* SbInF6 (R-3): M06 theoretical bandgap 5.11 eV
* AuCl2HRb4 (P2/m, monoclinic): HSE06 enthalpy of formation -1.10 eV atom⁻¹
* BIn2P3 (I-4m2, tetragonal), (001)-plane biaxial strain: -3.6%, cell clamped out of plane: rev-vdW-DF2 strain energy per atom 30.21 meV/atom, half-trace of the in-plane stress tensor (compression negative) -6.992 GPa
* Li2LaBiS4 (P2/m): r2SCAN enthalpy of formation -1.49 eV atom⁻¹